Calculations on Cr on Ru's site in Ru (P63/mmc) with RPBE + defect scattering theory (remark: it's magnetic in only some functionals) yield a Δρ0,avg/c in the dilute limit of 0.961 μΩ cm per at.%.
With CCSD(T)//ωB97X-D3(BJ), we obtain for gaseous Ga(NH2) (name: amidogallium) (remark: not checked against measurements) an adiabatic ionisation potential (AIP) of 8.59 eV.
With DD-PBE0 + transition-state theory with r²SCAN prefactors, we obtain for H interstitial in 4:1:1 (In:Ga:Zn) amorphous In-Ga-Zn oxide (mean over sites) (remark: a learned potential made the glass; not checked against measurements; only 5 of 28 sites gave a value; in r2SCAN it would probably ionise first at most sites; a larger cell would probably lower r2SCAN's barrier at most sites) a log10 hopping rate [s⁻¹], metal-bound H to OH, lowest-Ea hop, charge state -1, 100 °C of -2.3, a log10 hopping rate [s⁻¹], metal-bound H to OH, lowest-Ea hop, charge state -1, 250 °C of 2.2 and a log10 hopping rate [s⁻¹], metal-bound H to OH, lowest-Ea hop, charge state -1, 400 °C of 4.8.
Calculations on Zr migration by the interstitial mechanism in diamond-cubic Ge (Fd-3m) (path: the lowest for long-range travel, charge +2) with HSE06 (remark: the same calculation in r2SCAN missed its lab check) yield a ΔP_min, lowest principal value of the transition-state elastic dipole tensor less the orientational average of the ground-state one (P > 0 for expansion) of 3.1 eV, an intermediate principal component of the activation elastic dipole, saddle point minus orientation-averaged ground state (positive if it expands the crystal) of 7.0 eV and a largest eigenvalue of ΔPij = Pij(saddle) − ⟨Pij(ground state)⟩ averaged over orientations (positive for lattice expansion) of 7.0 eV.